Calculated properties

Formula & Space group & System & Functional & Remark & Result \\
\hline
single gas-phase pair of neutral Mn and Os atoms & - & lowest electronic state found, head-on collision, vs. center-of-mass energy & scalar-relativistic PBE0 & not checked against measurements; lacks spin-orbit coupling, which matters here & distance of closest approach r0 at E = 1 eV 1.789 Å; distance of closest approach r0 at E = 3 eV 1.632 Å; distance of closest approach r0 at E = 10 eV 1.448 Å; distance of closest approach r0 at E = 30 eV 1.268 Å; distance of closest approach r0 at E = 100 eV 1.051 Å \\
amorphous oxide with a metal composition of In:Ga:Zn = 3:1:2 & - & O atom (bonded to 3 In and 1 Ga; 3.93 Å from the defect) at an O vacancy (charge +2; the missing O was bonded to 2 In and 1 Ga; nearest metals In at 2.2 Å, In at 2.5 Å, Ga at 3.0 Å, Ga at 3.1 Å and In at 3.3 Å) & r2SCAN & not checked against measurements; a learned potential made the glass; includes a lasting rearrangement of the glass; without the cell's charged background, about 0.2 eV higher per unit of positive charge; with the core hole its sign may differ & ΔEB(O 1s, initial state) with respect to the pristine-film O average 0.50 eV; O 1s binding energy shift without final-state effects, relative to the same atom in the absence of the defect 0.09 eV \\
bare C54-TiSi2(001) & - & surface Ti atom (bonded to 8 Si, and to O of the adsorbate; 0.1 Å above the adsorbate-free surface's top heavy atom) beside intact adsorbed O2, coverage 0.64 per nm² & r2SCAN on r2SCAN+rVV10 geometries & the thin slab distorts; the surface is metastable, as it has a lower form; at best metastable, as a reacted form is lower & atoms-in-molecules (AIM) charge on Ti in the ground state 1.42 e; atoms-in-molecules (AIM) charge on Ti with the core vacancy present and its charge counted 1.02 e \\
Ru (0001), bare & - & reaction MoO2Cl2 → MoO2Cl* + Cl* at a full inhibitor layer of (dimethylamino)trimethylsilane (bound by SiMe3(NMe2) → SiC5H14N* + ½ H2; 1.9 per nm²), 1.57 nm² supercell & r2SCAN+rVV10 & not checked against measurements; the inhibitors move aside, over an unknown barrier & reaction energy with the products still adsorbed, referenced to the separated reactants -3.11 eV \\
bare Cu(111) & - & reaction Mo(NtBu)2(NMe2)2 → Mo(NtBu)2(NMe2)* + NMe2* (Mo(NtBu)2(NMe2)2 = bis(tert-butylimido)bis(dimethylamido)molybdenum), 1.48 nm² cell & rev-vdW-DF2//r2SCAN+rVV10 & not checked against measurements & reaction energy to the adsorbed products relative to the separated reactants (annealed surface) -1.52 eV \\
clean (10-10) surface of GaN & - & reacted acetylacetone (enol) (split into C5H7O2 (on Ga) and H (on N)), areal coverage of 1.01 per square nanometer & r2SCAN on r2SCAN+rVV10 geometries & other products may be lower & adsorption-induced vacuum level shift ΔE_vac (relative to the surface without adsorbate) -0.75 eV \\
gaseous MoH2 & - & name: molybdenum dihydride & PBE0-D3(BJ)//ωB97X-D3(BJ) & not checked against measurements & vertical ionisation energy (VIE) 8.33 eV; adiabatic IP (cation undergoes rearrangement) 7.12 eV; VEA 0.32 eV; electron affinity E(optimized neutral) − E(optimized anion) 0.99 eV; vertical detachment energy (VDE) of the anion 2.21 eV \\
the aqueous cleavage of the Si-Si bond of SiH2(SiH3)-SiH3 (a cluster model of silicon) by H2F3⁻ & - & 3 further explicit waters, etchant at 1 mol/L, associative path & PBE0-D3(BJ)/SMD//B3LYP-D4 & this method missed its lab check & overall free-energy barrier ΔG‡ (25 °C, largest climb from the reactants or any earlier minimum) 107.0 kJ/mol; decadic logarithm of the Eyring–Polanyi rate per bond in s⁻¹ at 25 °C with etchant at 1 mol dm⁻³ -6.0 \\
cubic gold (Au) & Fm-3m, no. 225 & under (111)[11-2] shear, all other stress components relaxed & r2SCAN & - & smallest gold–gold separation at maximum stress between atoms that were neighbours at zero strain 2.88 Å; d_max(Au–Au) at peak stress over the neighbour pairs of the undeformed lattice 3.04 Å \\
amorphous SiO2 with 4.1 OH per nm² & - & reaction PhCOOH → C7H5O2* + H* (by O-H scission, opening one of the surface's Si-O bonds; PhCOOH = benzoic acid), 1.45 nm² cell & HSE06-D3(BJ)//r2SCAN+rVV10 & r2SCAN+rVV10 missed its lab check on barriers; one patch of a glass that a learned potential made; the slab has a lower form & Ea from the adsorbed state 1.34 eV; TS energy relative to separated reactants -0.19 eV \\
gaseous AlF2I & - & name: difluoroiodoaluminium & ωB97M-V without VV10//ωB97X-D3(BJ) & not checked against measurements & isotropic static electronic polarizability 8.16 Å^3 \\
amorphous oxide with a metal composition of In:Ga:Zn = 1:1:2 & - & O atom (neighbours Zn at 1.95 Å (which has 5 O), Zn at 1.96 Å (4 O), Zn at 2.07 Å (4 O), In at 2.20 Å (4 O); 3.38 Å from the defect) at an O vacancy (charge 0; the missing O was bonded to 2 In and 2 Zn; nearest metals Zn at 1.7 Å, In at 1.7 Å, In at 2.3 Å, Zn at 3.0 Å and Ga at 3.5 Å), broadened by 1 eV, energy scale aligned to the experimental peak of ZnO & r2SCAN with half a core hole & not checked against measurements; a learned potential made the glass; the structure isn't a minimum in HSE06 & maximum cross-section σ_max of the 1st of 2 O K-edge absorption peaks 1.52 Mb; O K-edge absorption cross section at the 2nd of 2 peaks 0.60 Mb \\
aqueous cleavage of the Si-O bond of Si(SiH3)3-OH (a cluster model of silicon) by HF2⁻ & - & plus 3 explicit H2O, etchant conc. 1 M, proceeding associatively & ωB97M-V/SMD//B3LYP-D4 & this method missed its lab check; in ωB97M-V/SMD it lies below a neighboring minimum, so is no barrier from that side & Gibbs free energy of TS2 (Si–O bond cleavage with H transfer) relative to the separated reactants at 25 °C 33.0 kJ/mol \\
amorphous In-Ga-Zn oxide (In:Ga:Zn = 2:3:1) & - & O atom (bonded to 3 Ga at 1.88 to 2.02 Å), defect-free, quenched sample 2 & LAK on r2SCAN geometries & such values missed their lab check; a learned potential made the glass & C_Q(¹⁷O) 4.86 MHz \\
beta-silicon nitride & - & Mg interstitial, charge state +2, free-carrier scattering neglected, directionally averaged & HSE06 (partly with r2SCAN force constants) + T-matrix and Boltzmann transport & the same calculation in r2SCAN missed its lab check on dopants that give free carriers; the defect's scattering is probably a little low; this method makes the pure crystal's conductivity far too high; a defect's relative effect may be much too large; rough, as an atom is too loosely held to be harmonic & number density of defects degrading the 300 K lattice thermal conductivity by 10% 2.2e+19 per cm³; number density of defects degrading the 300 K lattice thermal conductivity by 50% 3.1e+20 per cm³ \\
gaseous RhH2F & - & name: fluorodihydridorhodium & B2GP-PLYP-D3(BJ)//ωB97X-D3(BJ) & not checked against measurements; a species has a lower, rearranged form & vertical ionisation energy (VIE) 10.05 eV; VEA 1.07 eV; electron affinity E(optimized neutral) − E(optimized anion) 2.27 eV \\